{"compound": "tetragonal Y2Ir3ZnGa4", "space_group": "P-4m2", "method": "DFT (r2SCAN)", "(ρλ)_max (worst transport axis) [×10⁻¹⁶ Ω m²]": 42.3}